Computed values

compound	space group	functional	result
Li2Sn3(P2O7)2	P-1	r2SCAN	distance between the nearest phosphorus and oxygen atoms 1.51 Å; distance between the nearest lithium and oxygen atoms 1.94 Å; distance between the nearest tin and oxygen atoms 2.12 Å
ScPd9Te2	P4/mmm	r2SCAN	closest Pd–Pd contact distance 2.80 Å; distance between the nearest scandium and palladium atoms 2.80 Å; distance between the nearest palladium and tellurium atoms 2.84 Å
NaFeV2O7	C2	r²SCAN+U	distance between the nearest vanadium and oxygen atoms 1.69 Å; distance between the nearest iron and oxygen atoms 2.00 Å; distance between the nearest sodium and oxygen atoms 2.27 Å
Mg3PdPt2In3	P-62m	r2SCAN	distance between the nearest palladium and indium atoms 2.72 Å; distance between the nearest platinum and indium atoms 2.75 Å; distance between the nearest magnesium and platinum atoms 2.89 Å
YScMg4	Immm	r2SCAN	closest Mg–Mg contact distance 2.97 Å; distance between the nearest yttrium and scandium atoms 3.26 Å
YNi4Rh2	I4/mmm	r2SCAN	closest Ni–Ni contact distance 2.37 Å; closest Rh–Rh contact distance 2.51 Å; distance between the nearest yttrium and nickel atoms 2.69 Å
UNpZr2N4	P2/m	r2SCAN	distance between the nearest zirconium and nitrogen atoms 2.28 Å; distance between the nearest uranium and nitrogen atoms 2.44 Å; distance between the nearest neptunium and nitrogen atoms 2.46 Å
YBiO4	I41/a	r2SCAN	distance between the nearest bismuth and oxygen atoms 2.03 Å; distance between the nearest yttrium and oxygen atoms 2.32 Å
Ta3Co5	Cmcm	r2SCAN	distance between the nearest tantalum and cobalt atoms 2.47 Å; closest Co–Co contact distance 2.52 Å
LiAl2Br8	C2/m	r²SCAN+rVV10	distance between the nearest aluminum and bromine atoms 2.30 Å; distance between the nearest lithium and bromine atoms 2.67 Å
K2Au2PuTe4	C2/m	r²SCAN+rVV10	distance between the nearest gold and tellurium atoms 2.75 Å; distance between the nearest plutonium and tellurium atoms 3.09 Å; distance between the nearest potassium and tellurium atoms 3.46 Å
SrInPuCl6	P-31c	r²SCAN+rVV10	distance between the nearest plutonium and chlorine atoms 2.73 Å; distance between the nearest strontium and chlorine atoms 2.89 Å; distance between the nearest indium and chlorine atoms 3.15 Å
Sr3LaCo4O12	Pm	r²SCAN+U	distance between the nearest cobalt and oxygen atoms 1.83 Å; distance between the nearest lanthanum and oxygen atoms 2.45 Å; distance between the nearest strontium and oxygen atoms 2.49 Å
Mn3Sb(PO4)4	Cm	r²SCAN+U	distance between the nearest phosphorus and oxygen atoms 1.49 Å; distance between the nearest manganese and oxygen atoms 1.87 Å; distance between the nearest antimony and oxygen atoms 1.95 Å
K3Sr2PuO6	C2/m	r²SCAN+U	distance between the nearest plutonium and oxygen atoms 2.17 Å; distance between the nearest strontium and oxygen atoms 2.53 Å; distance between the nearest potassium and oxygen atoms 2.73 Å
Ni5Al3Si2	Cmcm	r2SCAN	distance between the nearest nickel and silicon atoms 2.35 Å; distance between the nearest nickel and aluminum atoms 2.38 Å
La7Ru2Sn2	Imm2	r2SCAN	distance between the nearest lanthanum and ruthenium atoms 2.60 Å; distance between the nearest lanthanum and tin atoms 3.23 Å
BaAgS2	P4/mmm	r²SCAN+rVV10	distance between the nearest silver and sulfur atoms 2.48 Å; distance between the nearest barium and sulfur atoms 3.24 Å
Ca3In2Cl8	C2/m	r²SCAN+rVV10	distance between the nearest calcium and chlorine atoms 2.70 Å; distance between the nearest indium and chlorine atoms 3.03 Å
Zr2Fe2RhIrAl2	P-4m2	r2SCAN	distance between the nearest zirconium and iron atoms 2.66 Å; distance between the nearest zirconium and rhodium atoms 2.66 Å; distance between the nearest iron and aluminum atoms 2.67 Å; distance between the nearest iridium and aluminum atoms 2.67 Å
ZnIn5	P-6m2	r2SCAN	distance between the nearest zinc and indium atoms 2.93 Å; closest In–In contact distance 3.31 Å
CrAsSe	Pca21	r2SCAN	distance between the nearest arsenic and selenium atoms 2.43 Å; distance between the nearest chromium and arsenic atoms 2.54 Å
Ba7Fe5Ge2O20	R-3m	r²SCAN+U	distance between the nearest germanium and oxygen atoms 1.72 Å; distance between the nearest iron and oxygen atoms 1.86 Å; distance between the nearest barium and oxygen atoms 2.53 Å
Nb6Zn6N	Fd-3m	r2SCAN	distance between the nearest niobium and nitrogen atoms 2.19 Å; closest Zn–Zn contact distance 2.48 Å
ordered BaTe0.5Se0.5	Pmmn	r²SCAN+rVV10	distance between the nearest barium and selenium atoms 3.30 Å; distance between the nearest barium and tellurium atoms 3.42 Å
Y3MgCo8	R3m	r2SCAN	closest Co–Co contact distance 2.44 Å; distance between the nearest yttrium and cobalt atoms 2.84 Å; distance between the nearest magnesium and cobalt atoms 2.89 Å
LiAcNH	P4/nmm	r2SCAN	distance between the nearest lithium and nitrogen atoms 2.03 Å; distance between the nearest lithium and hydrogen atoms 2.06 Å; distance between the nearest actinium and nitrogen atoms 2.47 Å
Tl2TeBr	Cmcm	r²SCAN+rVV10	closest Te–Te contact distance 3.04 Å; distance between the nearest thallium and tellurium atoms 3.22 Å; distance between the nearest thallium and bromine atoms 3.40 Å
Ba2Pd2Bi	Immm	r²SCAN+rVV10	closest Pd–Pd contact distance 2.76 Å; distance between the nearest palladium and bismuth atoms 2.95 Å; distance between the nearest barium and palladium atoms 3.28 Å
Cs2CaMgSb2	P-4m2	r²SCAN+rVV10	distance between the nearest calcium and antimony atoms 3.06 Å; distance between the nearest magnesium and antimony atoms 3.06 Å; distance between the nearest cesium and antimony atoms 3.96 Å
CaBiNiO5	P21/c	r²SCAN+U	distance between the nearest nickel and oxygen atoms 1.83 Å; distance between the nearest bismuth and oxygen atoms 2.07 Å; distance between the nearest calcium and oxygen atoms 2.22 Å
CuAuZn2	P4/mmm	r2SCAN	distance between the nearest gold and zinc atoms 2.68 Å; distance between the nearest copper and zinc atoms 2.68 Å